Simulation summary

When antifluorite dimagnesium carbide is calculated with HSE06+SOC, the intrinsic Seebeck coefficient at 900 K with DOS scattering is -773 uV/K.

We ran r²SCAN on Sr3Ga2O6 in I4/mmm and found that its ω_max is 695 1/cm, its highest Γ-point LO phonon wavenumber is 695 1/cm, its average phonon frequency is 290 1/cm, its TD derived from the average phonon frequency is 557 K, its largest gap in the phonon spectrum is 0 1/cm and its zero-point vibrational energy is 54.0 meV atom⁻¹.

We ran HSE06+SOC on electrons in LaAsO3 in P21/m and found that its 600 K Seebeck coefficient when doped to 1e+18 carriers per cubic centimeter is -646 uV/K, its 600 K Seebeck coefficient when doped to 1e+19 carriers per cubic centimeter is -448 uV/K, its 600 K Seebeck coefficient when doped to 1e+20 carriers per cubic centimeter is -256 uV/K and its 600 K Seebeck coefficient when doped to 1e+21 carriers per cubic centimeter is -99 uV/K.

When Sc2TiO5 in Cmc21 is calculated with r²SCAN, the average static dielectric constant is 17.2, the mean polar phonon frequency is 86 meV and the ⟨ħω_ph⟩ is 49 meV.